Simulation summary

## Ti4Fe3Ir (P4/mmm)
PBEsol results
cell volume per atom: 13.0 Å³/atom

## GaNiAuPt (P4/mmm), 2 + 2 superlattice
SevenNet-l3i5 (machine-learned potential) results
cell volume per atom: 15.1 Å³/atom

## SnTi3 (Pm-3n)
r2SCAN+rVV10 results
cell volume per atom: 17.7 Å³/atom

## RhIrSi2 (P21/m), 1 + 1 superlattice
SG4 results
cell volume per atom: 13.7 Å³/atom

## Ag3Pt (Pm-3m)
rSCAN results
cell volume per atom: 16.6 Å³/atom

## ordered YCd0.5Zn0.5 (Pmma)
PBEsol results
cell volume per atom: 23.4 Å³/atom

## Mo3NbTa2 (C2/m)
r2SCAN results
cell volume per atom: 16.7 Å³/atom

## Fe2Sr2As2N (C2/m)
r2SCAN results
cell volume per atom: 18.3 Å³/atom